According to r2SCAN with HSE06 band edges, La$_{\mathrm{Sr}}$ in monoclinic strontium selenate in P2$_{1}$/c (atomic chemical potentials pinned by the products of host decomposition) (remark: further charges may be stable) has a formation energy for E$_{F}$ in the middle of the band gap of 0.05 eV.

According to r2SCAN with HSE06 band edges, Ge on Ga's site in Ga2GeSe in I-42d has a number of unpaired electrons in the +1 charge state of 0.00 and a number of unpaired electrons in the 0 charge state of 1.

At the PBE0 level, the B$_{\mathrm{N}}$–Be$_{\mathrm{B}}$ complex in h-boron nitride in P6$_{3}$/mmc (remark: B_N–Be_B(+3) may not be converged; B_N–Be_B(+1) may not be converged) shows a trap level E$_{t}$ − E$_{v}$ (+/3+) of 1.59 eV.

According to DFT-HSE06, the (11$\bar{1}$) surface plane of monoclinic neodymium orthoniobate in C2/c (terminated by O over Nd, from the bulk band edges) (remark: 4f levels left out) has an electron affinity (EA) of 1.02 eV.

According to r2SCAN with HSE06 band edges, Se$_{\mathrm{Br}}$ in rhombohedral K$_{3}$B$_{6}$O$_{10}$Br in R3m (at the allowed chemical potentials that minimize its formation energy) has an energy of formation for net charge +1 with the electron chemical potential at the VBM of 0.04 eV, an energy of formation for net charge 0 with the electron chemical potential at the VBM of 0.79 eV and an energy of formation for net charge -1 with the electron chemical potential at the VBM of 4.14 eV.

At the DFT-HSE06 level, C$_{\mathrm{i}}$ in 6H-carborundum in P6$_{3}$mc shows a zero-phonon line for electron capture in charge state +2 of 1.82 eV, a structural relaxation energy after a defect of charge +2 captures an electron of 0.53 eV, a mean energy of the phonons coupled to electron capture by a center of charge +2 of 106 meV, a lower limit of the Huang-Rhys parameter for electron capture at q = +2 of 5.1, a classical NMP barrier (e⁻ capture, initial charge state +2) of 0.77 eV and a free-to-bound emission peak (radiative electron capture, initial q = +2) of 1.28 eV.

According to DFT-r2SCAN, the (110) surface plane of cubic rhodium monosilicide in P2$_{1}$3 (terminated by Si over RhSi) has a surface formation energy of 1.63 J/m2.

At the r2SCAN with HSE06 band edges level, O$_{\mathrm{i}}$ in monoclinic Na$_{4}$MgTeO$_{6}$ in C2 shows a trap level E$_{t}$ − E$_{v}$ (0/+) of 1.48 eV and a trap depth E$_{c}$ − E$_{t}$ (0/+) of 3.12 eV.